Simulation summary

With PBEsol on HSE06 geometries, we obtain for a vacancy of O next to a vacancy of O in monoclinic ZrO2 in P21/c (charge +1, spin 1/2, on the O site with 4 Zr at a mean 2.21 Å and the O site with 3 Zr at a mean 2.09 Å, about C1 symmetry, nucleus: Zr with 7 O at 2.05 to 2.28 Å, 6.3 Å from the atom with the most spin) (remark: hardly checked against measurements for such a metal; the orbital term is left out, and may be large; the isotropic part lacks core polarization) a ⁹¹Zr anisotropic hyperfine coupling constant b (A∥ = a + 2b) of -0.58 MHz.

With DD-PBE0 on HSE06 geometries, we obtain for the complex formed by a carbon-for-oxygen substitution and an oxygen vacancy (C_{O}–V_{O}) in monoclinic ordered Hf₀.₅Zr₀.₅O₂ in Pc, no. 7 (polar orthorhombic phase, Hf and Zr in alternate (001) planes, charge +3, spin 1/2, on the O site with 1 Hf and 2 Zr at a mean 2.11 Å and the O site with 2 Hf and 1 Zr at a mean 2.11 Å, about C1 symmetry, nucleus: Zr with 6 O at 2.04 to 2.28 Å and 1 C at 2.27 Å, 2.27 Å from the atom with the most spin) (remark: the isotropic part lacks core polarization) a ⁹¹Zr anisotropic hyperfine coupling constant b (A∥ = a + 2b) of -7.07 MHz.